Simulation summary

Ca2ScCu9 (C2/m), (100) surface, 8.2 Å film; DFT-PBEsol; surface energy γ: 1.17 J m⁻²